r²SCAN gives nickel incorporated on the silicon sublattice (Ni$_{\mathrm{Si}}$) in tetragonal SiS$_2$ (1 out of 8) a substitutional energy of 3.09 eV.

GGA-PBEsol predicts that manganese incorporated on the nickel sublattice (Mn$_{\mathrm{Ni}}$) in CoFeNiO$_4$ [Imma] (1 out of 4) (remark: doubtful) has a unit cell dimension a of 5.708 angstrom, a unit-cell parameter b of 5.722 angstrom, a c-axis length of 8.133 angstrom, an average of the 6 shortest interatomic distances from the doping site of 1.920 angstrom and a ΔV$_{atom}$/V$_{atom}$ of 0.834 %.

HSEsol predicts that the Cd$_2$OSe (110) surface [Cmc2$_1$] (3.6-Å-thick slab) has a calculated min. direct gap of 2.920 eV.

r²SCAN predicts that zinc incorporated on the silver sublattice (Zn$_{\mathrm{Ag}}$) in Ag$_2$GaAl$_4$ [R$\bar{3}$m] (1 out of 8) has a substitutional energy of 0.27 eV.

HSE gives cadmium incorporated on the silver sublattice (Cd$_{\mathrm{Ag}}$) in Mg$_2$AgO$_6$I [R3] (1 out of 4) (remark: doubtful) a calculated maximum bandgap in the neighbourhood of the Fermi energy of 1.647 eV.

r²SCAN predicts that tin incorporated on the aluminum sublattice (Sn$_{\mathrm{Al}}$) (site 3 of 3) in Ca$_2$MgAu$_3$Al$_4$ [C222] (1 out of 12) has a substitutional energy of -0.24 eV.

r²SCAN predicts that V substituting for W in WP2 [C2/m] (16.7% V) has a density of electronic states g(E) within roughly 0.4 eV on either side of the Fermi level of 0.345 states/eV per atom.

r²SCAN predicts that the CsSnF$_3$ (010) surface [Pnma] (4.5-Å-thick slab) (remark: doubtful: it includes the strain energy of another functional's geometry) has a γ$_{surf}$ of 0.14 J m⁻².

PBEsol+D3(BJ) gives lithium incorporated on the beryllium sublattice (Li$_{\mathrm{Be}}$) in BeCdSn$_2$As$_4$ [I$\bar{4}$2m] (1 out of 5) (remark: doubtful: it includes the strain energy of another functional's geometry) a substitutional energy of 0.40 eV.

GGA-PBEsol gives the CaCuSb (11$\bar{2}$0) surface [P6$_3$/mmc] (4.4-Å-thick slab) an ionization potential (IP) of 4.12 eV.

HSE predicts that the TaPd (110) surface [P4/mmm] (5.9-Å-thick slab) has a calculated E$_g$ of 0.00 eV.

OFR2 predicts that SrNi$_3$O$_4$ [Pm$\bar{3}$n] has a density of electronic states g(E) within roughly 0.4 eV on either side of the Fermi level of 0.412 states/eV per atom.

HSE06+D3(BJ) predicts that a 2D slab of TaHfS₃Se [Pm] (layer count 2) (remark: doubtful) has a work function Φ of 5.18 eV.

HSE predicts that a neutral Ba vacancy (site 2 of 3) in Ba7Bi3O2 [I4/mmm] (24-atom cell, from the pure elements) (remark: doubtful: it includes the strain energy of another functional's geometry) has a formation enthalpy of 1.15 eV.

r²SCAN predicts that a two-dimensional crystal of Nb$_3$Br$_8$ (remark: doubtful) has a work function Φ of 4.52 eV.

GGA-PBEsol predicts that mercury incorporated on the gallium sublattice (Hg$_{\mathrm{Ga}}$) in Cu$_2$Ga$_2$S$_3$Te [C2] (1 out of 8) has a substitutional energy of 1.36 eV.